Computed values

Q: What does HLE16 give for rhombohedral O₆SiSnZn₂ [R3, rhombohedral]?
A: The me* is 0.34 mₑ.

Task: estimate the PBEsol result for Ir4Bi3SbP4 [P1].
Answer: incompressibility 150 GPa

Task: estimate the PBEsol result for monoclinic Cd₃Cl₃P [Pm, monoclinic].
Answer: incompressibility 18 GPa

Q: What does r2SCAN+SOC give for tetragonal Al₄GaN₂P₃ [I-4m2, tetragonal] (remark: doubtful: the gap is so narrow that the bands may be inverted)?
A: The me* is 0.15 mₑ.

Task: estimate the SG4 result for tetragonal HfNi₂Si₂ [I4/mmm, tetragonal].
Answer: cell volume per atom 13 A^3/atom

Task: estimate the DD-PBE0 result for monoclinic HfK₂PbTe₄ [P2/m, monoclinic] (at 1.5 GPa).
Answer: calculated bandgap energy 0.8 eV

Q: What does r2SCAN give for rhombohedral GaIrMgSr [R3m, rhombohedral] (constrained to the SrMgNiGa lattice)?
A: The DOS near EF (about ±0.2 eV) is 0.529 states/eV per atom, the polarization-averaged intraband plasma energy is 4.620 eV, the unscreened plasma energy in the basal plane is 5.520 eV, the ħω_p,c is 1.759 eV, the direction-averaged ρλ is 16.11 10⁻¹⁶ Ω m² and the basal-plane ρλ is 11.73 10⁻¹⁶ Ω m².

Q: What does PBEsol give for tetragonal BaO₁₂Sn₄Sr₃ [P4/mmm, tetragonal]?
A: The total (electronic + ionic) dielectric constant is 64.